cubic GaLi₂Rh [F4̄3m, no. 216], Va_Ga (q = 0) defect, 32-atom cell, from the pure elements | PET-OMAD-S (machine-learned potential) | defect formation enthalpy ΔHf: 2.7 eV
LiGdSe2 [R-3m], neutral Gd-on-Li antisite, 28-atom cell | DFT (PBEsol) | average outward displacement of the defect's nearest neighbors: 0.024 Å | greatest distance moved by any host atom: 0.096 Å